PBEsol predicts that FeIn2 (Fmmm) has a magnetic moment of 0.00 Bohr magnetons per atom. PBEsol gives CrBaSb2 (I4/mmm) (+0.8% strain applied along the [001] axis) a magnetic moment of 0.00 Bohr magnetons per atom. r2SCAN gives GaRuLa2O6 (I4/m) a magnetic moment of 0.10 Bohr magnetons per atom. r2SCAN predicts that Ni2CoMn (Pmmm) (-0.5% strain applied along the [001] axis) has a magnetic moment of 0.00 Bohr magnetons per atom. PBEsol predicts that Rb2CrF6 (Fm-3m) (+1% biaxial strain in the (001) plane) has a magnetic moment of 0.22 Bohr magnetons per atom. PBEsol predicts that MnS2 (Pa-3) (-2.25% strain applied along the [111] axis) has a magnetic moment of 0.33 Bohr magnetons per atom. rev-vdW-DF2 gives MnPS3 (C2/m) (biaxial ε_∥ = +1%, (001) plane) a magnetic moment of 0.00 Bohr magnetons per atom. LDA predicts that Ni5CuPtMn (Pmmm) has a magnetic moment of 0.68 Bohr magnetons per atom.